[PBEsol+DMFT] trigonal C4HfSn2Ti [P3m1, No. 156], -3% (11-20) biaxial strain: highest long-lived on-site d-electron moment in the paramagnetic (PM) phase = 0.055 μB, maximum equal-time d-shell moment = 1.449 μB
[PBEsol+DMFT] hexagonal Al2Ti [P63/mmc, No. 194]: highest long-lived on-site d-electron moment in the paramagnetic (PM) phase = 0.133 μB, maximum equal-time d-shell moment = 1.654 μB, quasiparticle mass enhancement factor m*/m_b = 1.194
[PBEsol+DMFT] orthorhombic Co5Ta [Cmmm, No. 65], same cell size and shape as TaRh5: highest long-lived on-site d-electron moment in the paramagnetic (PM) phase = 1.118 μB, maximum equal-time d-shell moment = 1.726 μB, quasiparticle mass enhancement factor m*/m_b = 3.067
[PBEsol+DMFT] HfTiOS [P-3m1]: highest long-lived on-site d-electron moment in the paramagnetic (PM) phase = 0.257 μB, maximum equal-time d-shell moment = 1.587 μB, quasiparticle mass enhancement factor m*/m_b = 1.254
[PBEsol+DMFT] cubic CoFeNbSi [F-43m, No. 216]: highest long-lived on-site d-electron moment in the paramagnetic (PM) phase = 0.723 μB, maximum equal-time d-shell moment = 1.799 μB, quasiparticle mass enhancement factor m*/m_b = 2.376
[PBEsol+DMFT] trigonal HfN2Nb [P-3m1, No. 164], (2+2) SL: highest long-lived on-site d-electron moment in the paramagnetic (PM) phase = 0.000 μB, maximum equal-time d-shell moment = 1.573 μB, quasiparticle mass enhancement factor m*/m_b = 1.034
[PBEsol+DMFT] B19 NbPt, under uniaxial strain of +0.8% in the [001] direction: highest long-lived on-site d-electron moment in the paramagnetic (PM) phase = 0.179 μB, maximum equal-time d-shell moment = 1.744 μB, quasiparticle mass enhancement factor m*/m_b = 1.126
[PBEsol+DMFT] KVBr5Cl [Imm2]: highest long-lived on-site d-electron moment in the paramagnetic (PM) phase = 0.102 μB, maximum equal-time d-shell moment = 1.635 μB
[PBEsol+DMFT] hexagonal Al5Ti [P6322, No. 182]: highest long-lived on-site d-electron moment in the paramagnetic (PM) phase = 0.472 μB, maximum equal-time d-shell moment = 1.715 μB, quasiparticle mass enhancement factor m*/m_b = 1.237
[PBEsol+DMFT] NTi2Zn MAX phase: highest long-lived on-site d-electron moment in the paramagnetic (PM) phase = 0.103 μB, maximum equal-time d-shell moment = 1.574 μB, quasiparticle mass enhancement factor m*/m_b = 1.186
[PBEsol+DMFT] D022 Al3V: highest long-lived on-site d-electron moment in the paramagnetic (PM) phase = 0.176 μB, maximum equal-time d-shell moment = 1.846 μB, quasiparticle mass enhancement factor m*/m_b = 1.264
[PBEsol+DMFT] triclinic Cl3CuF3LiSr [P1, No. 1] (remark: not the ground state): highest long-lived on-site d-electron moment in the paramagnetic (PM) phase = 0.917 μB, maximum equal-time d-shell moment = 1.057 μB
[PBEsol+DMFT] rhombohedral perovskite CoLaO3: highest long-lived on-site d-electron moment in the paramagnetic (PM) phase = 0.692 μB, maximum equal-time d-shell moment = 1.219 μB
[PBEsol+DMFT] Heusler TiCo2Al [Fm-3m], +3.6% biaxial strain in the (001) plane, other dimensions held: highest long-lived on-site d-electron moment in the paramagnetic (PM) phase = 0.407 μB, maximum equal-time d-shell moment = 1.584 μB, quasiparticle mass enhancement factor m*/m_b = 1.823
[PBEsol+DMFT] rhombohedral CGeTi2 [R-3m, No. 166]: highest long-lived on-site d-electron moment in the paramagnetic (PM) phase = 0.104 μB, maximum equal-time d-shell moment = 1.565 μB, quasiparticle mass enhancement factor m*/m_b = 1.150
[PBEsol+DMFT] YNi2GeP [I4mm], on the lattice of YRu2GeP: highest long-lived on-site d-electron moment in the paramagnetic (PM) phase = 0.046 μB, maximum equal-time d-shell moment = 0.982 μB, quasiparticle mass enhancement factor m*/m_b = 1.188
[PBEsol+DMFT] Cu2NiI4 [I-42m]: highest long-lived on-site d-electron moment in the paramagnetic (PM) phase = 0.761 μB, maximum equal-time d-shell moment = 1.030 μB, quasiparticle mass enhancement factor m*/m_b = 1.492
[PBEsol+DMFT] hexagonal NiPPd [P-62m, No. 189], same cell size and shape as PdNiAs: highest long-lived on-site d-electron moment in the paramagnetic (PM) phase = 0.072 μB, maximum equal-time d-shell moment = 1.010 μB, quasiparticle mass enhancement factor m*/m_b = 1.221
[PBEsol+DMFT] monoclinic AsNbPTa [Pc, No. 7]: highest long-lived on-site d-electron moment in the paramagnetic (PM) phase = 0.000 μB, maximum equal-time d-shell moment = 1.721 μB, quasiparticle mass enhancement factor m*/m_b = 1.045
[PBEsol+DMFT] monoclinic Co2NiP6Si3 [C2, No. 5], pressurized to 8 GPa: highest long-lived on-site d-electron moment in the paramagnetic (PM) phase = 0.256 μB, maximum equal-time d-shell moment = 1.388 μB, quasiparticle mass enhancement factor m*/m_b = 1.341
[PBEsol+DMFT] TiZn2 [P-62m]: highest long-lived on-site d-electron moment in the paramagnetic (PM) phase = 0.305 μB, maximum equal-time d-shell moment = 1.767 μB, quasiparticle mass enhancement factor m*/m_b = 1.270
[PBEsol+DMFT] rhombohedral AuMgMn3Sn [R3m, No. 160] (remark: not the ground state): highest long-lived on-site d-electron moment in the paramagnetic (PM) phase = 2.125 μB, maximum equal-time d-shell moment = 2.757 μB
[PBEsol+DMFT] orthorhombic Mn2O4Sn [Cmmm, No. 65]: highest long-lived on-site d-electron moment in the paramagnetic (PM) phase = 4.863 μB, maximum equal-time d-shell moment = 4.877 μB
[PBEsol+DMFT] MgMn6Se5Te2 [R3m], on the lattice of MgZn6Se5Te2: highest long-lived on-site d-electron moment in the paramagnetic (PM) phase = 4.777 μB, maximum equal-time d-shell moment = 4.800 μB
[PBEsol+DMFT] FeIn2 [Fmmm] (remark: not the ground state): highest long-lived on-site d-electron moment in the paramagnetic (PM) phase = 1.565 μB, maximum equal-time d-shell moment = 2.193 μB, quasiparticle mass enhancement factor m*/m_b = 3.848
[PBEsol+DMFT] monoclinic Ge6HfTaTi [P2, No. 3]: highest long-lived on-site d-electron moment in the paramagnetic (PM) phase = 0.093 μB, maximum equal-time d-shell moment = 1.627 μB, quasiparticle mass enhancement factor m*/m_b = 1.048
[PBEsol+DMFT] orthorhombic CdMn6V3Zn2 [Cmmm, No. 65]: highest long-lived on-site d-electron moment in the paramagnetic (PM) phase = 2.581 μB, maximum equal-time d-shell moment = 3.074 μB
[PBEsol+DMFT] L12 MnZn3 [Pm-3m, No. 221] (remark: not the ground state): highest long-lived on-site d-electron moment in the paramagnetic (PM) phase = 2.533 μB, maximum equal-time d-shell moment = 2.897 μB
[PBEsol+DMFT] cubic NaRhSnZr [F-43m, No. 216]: highest long-lived on-site d-electron moment in the paramagnetic (PM) phase = 0.038 μB, maximum equal-time d-shell moment = 1.190 μB
[PBEsol+DMFT] cubic InNi2 [Fd-3m, No. 227], same cell size and shape as Cu2In: highest long-lived on-site d-electron moment in the paramagnetic (PM) phase = 0.239 μB, maximum equal-time d-shell moment = 1.024 μB, quasiparticle mass enhancement factor m*/m_b = 1.939
[PBEsol+DMFT] tetragonal Ge2Ru2Sr [I4/mmm, No. 139]: highest long-lived on-site d-electron moment in the paramagnetic (PM) phase = 0.061 μB, maximum equal-time d-shell moment = 1.437 μB, quasiparticle mass enhancement factor m*/m_b = 1.117
[PBEsol+DMFT] tetragonal K2NiO2Sr2Te2 [I4/mmm, No. 139] (remark: not the ground state): highest long-lived on-site d-electron moment in the paramagnetic (PM) phase = 1.893 μB, maximum equal-time d-shell moment = 1.924 μB